Computed values

Task: estimate the WC result for PtSi in Pm-3m (on the lattice of CoSi).
Answer: average DOS within approximately ±0.2 eV of the Fermi level 0.221 states/eV per atom and Fermi-surface average of v_F 11.69 10⁵ m/s

Task: estimate the optB88-vdW result for MgCrO4 in Cmcm (+1% uniaxial strain along [001]).
Answer: theoretical lowest direct bandgap 2.482 eV

Q: What does SevenNet-0 (machine-learned potential) give for Na3TaNb2O9 in Cm (remark: doubtful)?
A: The bulk modulus B is 132 GPa.

Task: estimate the DFT (PBEsol) result for cubic CsPbF3 in Pm-3m (+0.5% uniaxial strain along [001]).
Answer: ρ 5.930 g cm⁻³, mean nearest-neighbour (NN) spacing 2.601 Å, shortest Pb–neighbor distance in the first coordination shell 2.400 Å, first-shell Pb bond distance (max.) 2.414 Å and mean transverse normal strain -0.087 %
In the lab, unstrained CsPbF3 (Pm-3m) shows a density of 6 g/cm³.

Task: estimate the hybrid DFT (HSE06) result for ordered KCl0.75Br0.25 in R-3m.
Answer: theoretical band gap 5.91 eV

Task: estimate the DFT (PBE) result for VAlB4 in Pmmm (on the lattice of TaAlB4).
Answer: average DOS within approximately ±0.2 eV of the Fermi level 0.386 states/eV per atom

Task: estimate the PET-OMAD-S (machine-learned potential) result for alpha-WO3 in P4/nmm.
Answer: elastic stiffness coefficient c44 57.97 GPa

Q: What does DFT (r2SCAN) give for TiBiSc2O6 in R32 (at 6 GPa) (remark: doubtful)?
A: The average DOS within approximately ±0.2 eV of the Fermi level is 0.164 states/eV per atom and the spin polarization near E_F is 93.51 %.